Computed values

Crystal, Space group, Case, Theory, Remark, Result
alpha-Al2O3, R-3c, "N on O's site next to Si on Al's site, charge 0, C1 symmetry, atom: the defect's N, with 1 Si and 3 Al as neighbours", r2SCAN, -, largest principal self-force constant with all other atoms frozen 39.8 eV/Å²; middle eigenvalue of the on-site force-constant matrix with all other atoms held fixed 28.2 eV/Å²; self-force constant along the softest principal axis with the rest of the lattice frozen 16.3 eV/Å²
monoclinic HfO2, P21/c, "Si on Hf's site next to interstitial N, charge +3, C1 symmetry, atom: the defect's Si, with 4 O and 1 N as neighbours", r2SCAN, -, largest principal self-force constant with all other atoms frozen 40.3 eV/Å²; middle eigenvalue of the on-site force-constant matrix with all other atoms held fixed 28.4 eV/Å²; self-force constant along the softest principal axis with the rest of the lattice frozen 25.4 eV/Å²
β-silicon nitride, -, "oxygen at the nitrogen position neighboring carbon at the silicon position, charge +1, Cs symmetry, atom: the defect's O, with 2 Si as neighbours", r2SCAN, -, largest principal self-force constant with all other atoms frozen 45.2 eV/Å²; middle eigenvalue of the on-site force-constant matrix with all other atoms held fixed 16.4 eV/Å²; self-force constant along the softest principal axis with the rest of the lattice frozen 7.81 eV/Å²
cubic diamond (carbon), -, "sulfur at a substitutional site neighboring nitrogen at a substitutional site, charge +1, C3v symmetry, atom: the defect's S, with 3 C as neighbours", r2SCAN, -, largest principal self-force constant with all other atoms frozen 49.0 eV/Å²; middle eigenvalue of the on-site force-constant matrix with all other atoms held fixed 47.8 eV/Å²; self-force constant along the softest principal axis with the rest of the lattice frozen 35.4 eV/Å²
fluorite calcium fluoride, -, "hydrogen interstitial neighboring oxygen at the fluorine position, charge 0, C3v symmetry, atom: the defect's O, with 1 H, 4 Ca and 6 F as neighbours", r2SCAN, -, largest principal self-force constant with all other atoms frozen 54.5 eV/Å²; middle eigenvalue of the on-site force-constant matrix with all other atoms held fixed 6.27 eV/Å²; self-force constant along the softest principal axis with the rest of the lattice frozen 6.21 eV/Å²
4H-silicon carbide, -, "hydrogen interstitial neighboring aluminum at the silicon position, 4H polytype, charge 0, Cs symmetry, atom: the defect's Al, with 1 H and 3 C as neighbours", r2SCAN, -, largest principal self-force constant with all other atoms frozen 27.0 eV/Å²; middle eigenvalue of the on-site force-constant matrix with all other atoms held fixed 24.9 eV/Å²; self-force constant along the softest principal axis with the rest of the lattice frozen 8.60 eV/Å²
alpha-quartz SiO2, P3221, "C on O's site next to P on Si's site, charge +1, C1 symmetry, atom: the defect's C, with 1 P and 1 Si as neighbours", r2SCAN, -, largest principal self-force constant with all other atoms frozen 46.1 eV/Å²; middle eigenvalue of the on-site force-constant matrix with all other atoms held fixed 8.83 eV/Å²; self-force constant along the softest principal axis with the rest of the lattice frozen 4.58 eV/Å²
silicon (Si), -, "oxygen at a substitutional site, charge +1, C2v symmetry, atom: the defect's O, with 2 Si as neighbours", r2SCAN, -, largest principal self-force constant with all other atoms frozen 29.4 eV/Å²; middle eigenvalue of the on-site force-constant matrix with all other atoms held fixed 6.19 eV/Å²; self-force constant along the softest principal axis with the rest of the lattice frozen 2.97 eV/Å²
IGZO (InGaZnO₄), P2/m, "silicon at the gallium position neighboring nitrogen at the oxygen position, Ga and Zn ordered in rows, charge +1, C1 symmetry, atom: the defect's Si, with 3 O and 1 N as neighbours", r2SCAN, -, largest principal self-force constant with all other atoms frozen 42.8 eV/Å²; middle eigenvalue of the on-site force-constant matrix with all other atoms held fixed 38.3 eV/Å²; self-force constant along the softest principal axis with the rest of the lattice frozen 23.1 eV/Å²
gallium arsenide (GaAs), -, "hydrogen interstitial neighboring beryllium at the gallium position, charge 0, C3v symmetry, atom: the defect's H, with 1 As and 1 Be as neighbours", r2SCAN, -, largest principal self-force constant with all other atoms frozen 16.2 eV/Å²; middle eigenvalue of the on-site force-constant matrix with all other atoms held fixed 0.50 eV/Å²; self-force constant along the softest principal axis with the rest of the lattice frozen 0.49 eV/Å²; decrease in harmonic zero-point energy on replacing hydrogen with deuterium 51 meV
β-gallium oxide, -, "oxygen self-interstitial neighboring the oxygen self-interstitial, charge +2, at a 3-fold site of O, C1 symmetry, atom: the other of the defect's two O, with 2 O as neighbours", r2SCAN, -, largest principal self-force constant with all other atoms frozen 32.7 eV/Å²; middle eigenvalue of the on-site force-constant matrix with all other atoms held fixed 18.7 eV/Å²; self-force constant along the softest principal axis with the rest of the lattice frozen 7.65 eV/Å²
bixbyite indium oxide, Ia3̄, "hydrogen interstitial neighboring nitrogen at the oxygen position, charge 0, C1 symmetry, atom: the defect's H, with 1 N as neighbours", r2SCAN, -, largest principal self-force constant with all other atoms frozen 38.5 eV/Å²; middle eigenvalue of the on-site force-constant matrix with all other atoms held fixed 3.74 eV/Å²; self-force constant along the softest principal axis with the rest of the lattice frozen 2.26 eV/Å²; decrease in harmonic zero-point energy on replacing hydrogen with deuterium 89 meV
hexagonal boron nitride, -, "hydrogen interstitial neighboring a hydrogen interstitial, at the measured lattice, charge 0, nearly C2h symmetry, atom: one of the defect's two H, with 1 H as neighbours", r2SCAN, -, largest principal self-force constant with all other atoms frozen 37.2 eV/Å²; middle eigenvalue of the on-site force-constant matrix with all other atoms held fixed 2.70 eV/Å²; self-force constant along the softest principal axis with the rest of the lattice frozen 0.48 eV/Å²; decrease in harmonic zero-point energy on replacing hydrogen with deuterium 62 meV
HfSiO4, I41/amd, "vacancy of Si next to interstitial H, charge -3, C1 but nearly Cs symmetry, atom: the defect's H, with 1 O as neighbours", r2SCAN, -, largest principal self-force constant with all other atoms frozen 41.1 eV/Å²; middle eigenvalue of the on-site force-constant matrix with all other atoms held fixed 3.90 eV/Å²; self-force constant along the softest principal axis with the rest of the lattice frozen 0.85 eV/Å²; decrease in harmonic zero-point energy on replacing hydrogen with deuterium 85 meV
HZO (HfZrO₄), Pc, "hydrogen interstitial neighboring carbon at the oxygen position, polar orthorhombic phase, Hf and Zr in alternate (001) planes, charge -1, at a 4-fold site of O, C1 symmetry, atom: the defect's H, with 1 C, 1 Hf and 2 Zr as neighbours", r2SCAN, -, largest principal self-force constant with all other atoms frozen 30.3 eV/Å²; middle eigenvalue of the on-site force-constant matrix with all other atoms held fixed 3.77 eV/Å²; self-force constant along the softest principal axis with the rest of the lattice frozen 1.95 eV/Å²; decrease in harmonic zero-point energy on replacing hydrogen with deuterium 81 meV
Si2N2O, Cmc21, "C on N's site next to C on N's site, charge +2, C1 symmetry, atom: the other of the defect's two C, with 1 C and 2 Si as neighbours", r2SCAN, the structure may be metastable in r2SCAN, largest principal self-force constant with all other atoms frozen 48.4 eV/Å²; middle eigenvalue of the on-site force-constant matrix with all other atoms held fixed 28.9 eV/Å²; self-force constant along the softest principal axis with the rest of the lattice frozen 11.8 eV/Å²